Compound, Case, Method, Density of states within about 0.2 eV of the Fermi level [states/eV per atom], Spin polarisation near the Fermi level [%], Largest spin moment on one atom [μB]
Fe4Co3, "(001) film, about 10 Å thick ({100} on the underlying cubic axes), with Mn for the outermost Fe", MS-B86bl, 0.241, 21.94, 3.847